Compound	Symmetry	Case	Functional	Density of states N(E) averaged over approximately EF ± 0.4 eV [states/eV per atom]
VCo3	Pm-3m	Sb substituting for Co, 1 in 24	DFT (PBEsol)	0.943
In4AgY5	P4/mmm, tetragonal	Cd-for-In substitution (14-fold site), site fraction 1/16	r²SCAN+D3(BJ)-ATM	0.631